Within PBEsol, chlorine at the nitrogen position (ClN) in c-BN (charge state +2) (remark: from a small supercell, whose images affect the defect strongly) is found to have a distance from Cl to B (the 4 nearest B) of 1.85 Å and a stretching force constant between Cl and B (the 4 nearest B) of 6.6 eV/Å².